RbSb$_{4}$O$_{6}$I in #191 by G0W0 from r²SCAN -> calculated band gap by G0W0 4.16 eV
cesium silver rhodium fluoride (Cs$_{2}$AgRhF$_{6}$) in #225 by DFT-r2SCAN -> energy of formation -2.28 eV/atom